DFT results

Al3 N1 O7 (R3m, No. 160) was studied in PBEsol, where its VRH shear modulus G equals 63.16 GPa, its Young's modulus E in the Hill approximation equals 162.9 GPa, its elastic stiffness coefficient c11 equals 225.4 GPa, its elastic stiffness coefficient c12 equals 106.2 GPa and its elastic stiffness coefficient c13 equals 67.43 GPa.